DFT results

Compound; Symmetry; Functional; Remark; Average volume per atom [Å3/atom]
orthorhombic intermetallic Mn5Fe2Ni3; Cmmm, #65; r2SCAN meta-GGA; doubtful: this method may have relaxed the cell to another structure than the given one; 13